MnGeON (space group P4/nmm); r2SCAN+rVV10; bulk modulus K 56 GPa
Sb2Se2S (space group R3m); r2SCAN+rVV10; bulk modulus K 36 GPa
Be2GeSiN4 (space group I-4); r²SCAN; bulk modulus K 223 GPa
CuNi4InSe8 (space group F-43m); r²SCAN; bulk modulus K 81 GPa
BaLa4Au5 (space group P4/mmm); r²SCAN; bulk modulus K 63 GPa
BaSrSiSe4 (space group P2_1/m); r2SCAN+rVV10; bulk modulus K 32 GPa
Sr5SnGe2 (space group I4/mcm); r²SCAN; bulk modulus K 33 GPa
TaNiRhZn (space group I-4m2); r²SCAN; bulk modulus K 223 GPa